Computed values

SnIn5SrBa4 (space group P-6m2), recoil-free γ-ray resonance absorption by tin-119 | r2SCAN | isomer shift against CaSnO3 or SnO2 (Sn) 1.98 mm/s | quadrupole splitting (Sn) 0.34 mm/s | field gradient Vzz (Sn) -4.15 ×10²¹ V/m² | field gradient's asymmetry (Sn) 0.00
SnCuIrNi (space group F-43m), recoil-free γ-ray resonance absorption by tin-119 | r2SCAN | isomer shift against CaSnO3 or SnO2 (Sn) 1.18 mm/s | quadrupole splitting (Sn) 0.00 mm/s
CaAu3AlSn (space group C2/c), 119Sn Mössbauer spectrum | r2SCAN | isomer shift against CaSnO3 or SnO2 (Sn) 2.28 mm/s | quadrupole splitting (Sn) -1.67 mm/s | field gradient Vzz (Sn) 19.9 ×10²¹ V/m² | field gradient's asymmetry (Sn) 0.23
SnCoAs (space group P21/c), recoil-free γ-ray resonance absorption by tin-119 | r2SCAN | isomer shift against CaSnO3 or SnO2 (Sn) 2.29 mm/s | quadrupole splitting (Sn) -1.47 mm/s | field gradient Vzz (Sn) 17.4 ×10²¹ V/m² | field gradient's asymmetry (Sn) 0.34
Sn2GaCa6 (space group P-62m), recoil-free γ-ray resonance absorption by tin-119 | r2SCAN | isomer shift against CaSnO3 or SnO2 (Sn) 1.88 mm/s | quadrupole splitting (Sn) -1.12 mm/s | field gradient Vzz (Sn) 13.6 ×10²¹ V/m² | field gradient's asymmetry (Sn) 0.00
SnCaSr2S4 (space group P2/m), recoil-free γ-ray resonance absorption by tin-119 | r²SCAN+rVV10 | isomer shift against CaSnO3 or SnO2 (Sn) 4.12 mm/s | quadrupole splitting (Sn) -0.02 mm/s | field gradient Vzz (Sn) 0.24 ×10²¹ V/m² | field gradient's asymmetry (Sn) 0.18
FeSnF6·6H2O (space group R-3), recoil-free γ-ray resonance absorption by tin-119 | r²SCAN+rVV10 | isomer shift against CaSnO3 or SnO2 (Sn) -0.28 mm/s | quadrupole splitting (Sn) 0.03 mm/s | field gradient Vzz (Sn) -0.41 ×10²¹ V/m² | field gradient's asymmetry (Sn) 0.00
Sn2In4Ba3 (space group C2/m), recoil-free γ-ray resonance absorption by tin-119 | r2SCAN | isomer shift against CaSnO3 or SnO2 (Sn) 1.94 mm/s | quadrupole splitting (Sn) 0.96 mm/s | field gradient Vzz (Sn) -11.5 ×10²¹ V/m² | field gradient's asymmetry (Sn) 0.16
SnGeSe3 (space group P-31m), recoil-free γ-ray resonance absorption by tin-119 | r²SCAN+rVV10 | isomer shift against CaSnO3 or SnO2 (Sn) 2.96 mm/s | quadrupole splitting (Sn) 0.00 mm/s | field gradient Vzz (Sn) 0.038 ×10²¹ V/m² | field gradient's asymmetry (Sn) 0.00
SnY4GeC (space group Cmcm), recoil-free γ-ray resonance absorption by tin-119 | r2SCAN | isomer shift against CaSnO3 or SnO2 (Sn) 1.73 mm/s | quadrupole splitting (Sn) 0.68 mm/s | field gradient Vzz (Sn) -8.20 ×10²¹ V/m² | field gradient's asymmetry (Sn) 0.01
SnAl2Ga3Ba5 (space group P-6m2), recoil-free γ-ray resonance absorption by tin-119 | r2SCAN | isomer shift against CaSnO3 or SnO2 (Sn) 1.95 mm/s | quadrupole splitting (Sn) 0.11 mm/s | field gradient Vzz (Sn) -1.32 ×10²¹ V/m² | field gradient's asymmetry (Sn) 0.00
Sn2EuBr6 (space group R-3m), recoil-free γ-ray resonance absorption by tin-119 | r²SCAN+rVV10 | isomer shift against CaSnO3 or SnO2 (Sn) 4.26 mm/s | quadrupole splitting (Sn) -0.15 mm/s | field gradient Vzz (Sn) 1.82 ×10²¹ V/m² | field gradient's asymmetry (Sn) 0.00
Sn2InZn (space group P4/mmm), recoil-free γ-ray resonance absorption by tin-119 | r2SCAN | isomer shift against CaSnO3 or SnO2 (Sn) 2.79 mm/s | quadrupole splitting (Sn) 0.18 mm/s | field gradient Vzz (Sn) -2.13 ×10²¹ V/m² | field gradient's asymmetry (Sn) 0.00
SnPd7Se2 (space group I4/mmm), recoil-free γ-ray resonance absorption by tin-119 | r2SCAN | isomer shift against CaSnO3 or SnO2 (Sn) 1.51 mm/s | quadrupole splitting (Sn) 0.29 mm/s | field gradient Vzz (Sn) -3.55 ×10²¹ V/m² | field gradient's asymmetry (Sn) 0.00
CaNi4Sn12 (space group Im-3), 119Sn Mössbauer spectrum | r2SCAN | isomer shift against CaSnO3 or SnO2 (Sn) 2.25 mm/s | quadrupole splitting (Sn) 1.23 mm/s | field gradient Vzz (Sn) -14.0 ×10²¹ V/m² | field gradient's asymmetry (Sn) 0.62
SnCrMgCl6 (space group Cc), recoil-free γ-ray resonance absorption by tin-119 | r²SCAN+rVV10 | isomer shift against CaSnO3 or SnO2 (Sn) 4.28 mm/s | quadrupole splitting (Sn) -0.39 mm/s | field gradient Vzz (Sn) 4.48 ×10²¹ V/m² | field gradient's asymmetry (Sn) 0.58
NbSn2Cl8 (space group C2/m), recoil-free γ-ray resonance absorption by tin-119 | r²SCAN+rVV10 | isomer shift against CaSnO3 or SnO2 (Sn) 4.04 mm/s | quadrupole splitting (Sn) 0.69 mm/s | field gradient Vzz (Sn) -8.24 ×10²¹ V/m² | field gradient's asymmetry (Sn) 0.32
CaSnH12P6O12 (space group R-3), recoil-free γ-ray resonance absorption by tin-119 | r²SCAN+rVV10 | isomer shift against CaSnO3 or SnO2 (Sn) -0.07 mm/s | quadrupole splitting (Sn) 0.12 mm/s | field gradient Vzz (Sn) -1.47 ×10²¹ V/m² | field gradient's asymmetry (Sn) 0.00
Ti4SnBi (space group C2/m), 119Sn Mössbauer spectrum | r2SCAN | isomer shift against CaSnO3 or SnO2 (Sn) 1.67 mm/s | quadrupole splitting (Sn) 0.37 mm/s | field gradient Vzz (Sn) -4.35 ×10²¹ V/m² | field gradient's asymmetry (Sn) 0.32
Sn3Mg2O8 (space group P63mc), recoil-free γ-ray resonance absorption by tin-119 | r2SCAN | isomer shift against CaSnO3 or SnO2 (Sn) 0.23 mm/s | quadrupole splitting (Sn) -0.89 mm/s | field gradient Vzz (Sn) 10.6 ×10²¹ V/m² | field gradient's asymmetry (Sn) 0.26
La3SnC (space group P-1), 119Sn Mössbauer spectrum | r2SCAN | isomer shift against CaSnO3 or SnO2 (Sn) 1.86 mm/s | quadrupole splitting (Sn) 0.69 mm/s | field gradient Vzz (Sn) -7.81 ×10²¹ V/m² | field gradient's asymmetry (Sn) 0.68
Sr2Mg6Sn3 (space group P-62m), 119Sn Mössbauer spectrum | r2SCAN | isomer shift against CaSnO3 or SnO2 (Sn) 1.89 mm/s | quadrupole splitting (Sn) 0.55 mm/s | field gradient Vzz (Sn) -5.99 ×10²¹ V/m² | field gradient's asymmetry (Sn) 0.80
Y3Ag2Sn (space group Cmmm), 119Sn Mössbauer spectrum | r2SCAN | isomer shift against CaSnO3 or SnO2 (Sn) 1.90 mm/s | quadrupole splitting (Sn) 0.33 mm/s | field gradient Vzz (Sn) -3.91 ×10²¹ V/m² | field gradient's asymmetry (Sn) 0.30
SnPt2BaSb (space group P21/m), recoil-free γ-ray resonance absorption by tin-119 | r2SCAN | isomer shift against CaSnO3 or SnO2 (Sn) 1.77 mm/s | quadrupole splitting (Sn) -0.51 mm/s | field gradient Vzz (Sn) 5.45 ×10²¹ V/m² | field gradient's asymmetry (Sn) 0.87